Relaxed structures from a DFT study of the reaction Ru(dmbd)(CO)3* → Ru(CH3C(CH2)C(CH2)CH2)(CO)3* + H* on Ru(10-15) precovered with 5.9 O per nm²

They can include metastable forms and reference structures, such as a clean host or a free molecule. Learned potentials proposed many of the starting structures, and made any amorphous part.

A slab (O10Ru100), relaxed in rev-vdW-DF2 with the first 50 atoms held:
110
Lattice="14.2115 0 0 -6.4626 11.9131 0 0 0 25" pbc="T T F"
Ru 7.378 0.919 6
Ru 6.086 3.301 6
Ru 4.793 5.684 6
Ru 3.501 8.067 6
Ru 2.208 10.449 6
Ru 0.273 0.148 6.134
Ru -1.02 2.53 6.134
Ru -2.312 4.913 6.134
Ru -3.605 7.296 6.134
Ru -4.897 9.678 6.134
Ru 4.793 1.058 6.803
Ru 3.501 3.441 6.803
Ru 2.208 5.824 6.803
Ru 0.916 8.206 6.803
Ru -0.377 10.589 6.803
Ru 11.899 0.287 6.937
Ru 10.607 2.67 6.937
Ru 9.314 5.053 6.937
Ru 8.022 7.435 6.937
Ru 6.729 9.818 6.937
Ru 2.208 1.198 7.607
Ru 0.916 3.581 7.607
Ru -0.377 5.963 7.607
Ru -1.669 8.346 7.607
Ru -2.962 10.729 7.607
Ru 9.314 0.427 7.741
Ru 8.022 2.81 7.741
Ru 6.729 5.192 7.741
Ru 5.437 7.575 7.741
Ru 4.144 9.957 7.741
Ru -0.377 1.338 8.411
Ru -1.669 3.72 8.411
Ru -2.962 6.103 8.411
Ru -4.254 8.485 8.411
Ru -5.547 10.868 8.411
Ru 6.729 0.567 8.544
Ru 5.437 2.949 8.544
Ru 4.144 5.332 8.544
Ru 2.852 7.714 8.544
Ru 1.559 10.097 8.544
Ru 11.25 1.477 9.214
Ru 9.957 3.86 9.214
Ru 8.665 6.242 9.214
Ru 7.372 8.625 9.214
Ru 6.08 11.008 9.214
Ru 4.144 0.706 9.348
Ru 2.852 3.089 9.348
Ru 1.559 5.471 9.348
Ru 0.267 7.854 9.348
Ru -1.026 10.237 9.348
Ru 8.657 1.622 9.999
Ru 7.369 3.99 9.997
Ru 6.107 6.392 10.035
Ru 4.797 8.773 10.018
Ru 3.506 11.165 10.016
Ru 1.571 0.853 10.117
Ru 0.285 3.221 10.144
Ru -1.016 5.622 10.143
Ru -2.304 7.99 10.112
Ru -3.594 10.385 10.099
Ru 6.074 1.755 10.819
Ru 4.769 4.125 10.82
Ru 3.486 6.54 10.794
Ru 2.208 8.891 10.792
Ru 0.895 11.279 10.816
Ru 13.16 0.979 10.931
Ru 11.889 3.379 10.937
Ru 10.605 5.745 10.935
Ru 9.282 8.117 10.933
Ru 8.012 10.505 10.919
Ru 3.467 1.891 11.618
Ru 2.176 4.256 11.606
Ru -0.406 9.031 11.595
Ru -1.663 11.42 11.593
Ru 0.89 6.653 11.661
Ru 5.4 10.64 11.744
Ru 10.64 1.094 11.786
Ru 9.345 3.528 11.84
Ru 7.999 5.938 11.77
Ru 6.688 8.261 11.754
Ru -3.009 9.246 12.348
Ru -4.229 11.485 12.344
Ru 0.967 1.991 12.36
Ru -0.301 4.445 12.371
Ru -1.664 6.877 12.363
Ru 7.947 1.189 12.532
Ru 6.63 3.635 12.528
Ru 5.381 6.039 12.459
Ru 4.099 8.395 12.49
Ru 2.83 10.752 12.456
Ru 9.983 6.999 13.129
Ru 8.759 9.381 13.088
Ru 7.348 11.627 13.11
O 9.58 2.019 13.225
Ru 12.609 2.213 13.153
O 8.222 4.563 13.224
Ru 11.368 4.596 13.165
Ru 2.859 6.241 13.291
Ru 1.626 8.522 13.289
Ru 5.479 1.431 13.361
Ru 4.187 3.769 13.369
Ru 0.274 10.983 13.361
O -3.84 10.221 13.948
O 0.033 1.372 14.03
O -1.192 3.939 14.083
O -2.621 6.409 14.066
O 3.284 5.029 14.596
O 0.823 9.533 14.587
O 5.998 0.155 14.715
O 4.716 2.565 14.724
